DFT results

an Al vacancy near the interface of pseudomorphic Al0.25Ga0.75N on GaN(0001), 6.1 Å into the Al0.25Ga0.75N from interface 2, the N face, (000-1), of GaN against Al0.25Ga0.75N, at a site bonded to 4 N
functional: HSE06 hybrid DFT
remark: one site in one model; a metastable level; a broken-symmetry spin state; this method missed its lab check
optical (vertical) defect level for charge +1 → 0, referenced to the valence band edge of GaN: 0.99 eV
relaxation energy after the vertical transition from charge +1 to 0: 0.36 eV
optical (vertical) defect level for charge 0 → +1, referenced to the valence band edge of GaN: 0.29 eV
relaxation energy after the vertical transition from charge 0 to +1: 0.35 eV
total mass-weighted displacement, +1/0: 1.5 amu^½ Å

H interstitial near where SiO₂ meets the (11̄00) face of GaN, in GaN, 5.3 Å from interface 1, +1 charge state attached to 1 N, -1 charge state attached to 3 Ga
functional: HSE06 hybrid DFT
remark: one site in one model; one charge is only metastable; its depth differs with its charge; this method missed its lab check; includes rebonding
optical (vertical) defect level for charge 0 → +1, referenced to the valence band edge of GaN: -0.02 eV
relaxation energy after the vertical transition from charge 0 to +1: 3.65 eV
total mass-weighted displacement, +1/0: 7.0 amu^½ Å

N replacing O near the interface between an Al₂SiO₅ overlayer and GaN(0001), Ga-face (0001) GaN/amorphous Al₂SiO₅ interface 1, 0.8 Å on the a-Al₂SiO₅ side, bonded to 2 Al + 1 Ga
functional: HSE06 hybrid DFT
remark: one site in one model; one charge is only metastable; the glass itself may hold the carrier; not converged with the cell's size; this method missed its lab check; includes rebonding
optical (vertical) defect level for charge +3 → +2, referenced to the valence band edge of GaN: 1.70 eV
relaxation energy after the vertical transition from charge +3 to +2: 1.92 eV
total mass-weighted displacement, +3/+2: 3.8 amu^½ Å

single nitrogen vacancy near the interface of fully strained Al₀.₅Ga₀.₅N on (0001)-oriented GaN, 3.5 Å into the Al₀.₅Ga₀.₅N from interface 1, the Ga-face (0001) of GaN against Al₀.₅Ga₀.₅N, site bonded to 2 Al + 2 Ga
functional: HSE06 hybrid DFT
remark: one site in one model; a metastable level; this method missed its lab check; includes rebonding
optical (vertical) defect level for charge +3 → +2, referenced to the valence band edge of GaN: 1.77 eV
relaxation energy after the vertical transition from charge +3 to +2: 1.04 eV
total mass-weighted displacement, +3/+2: 3.8 amu^½ Å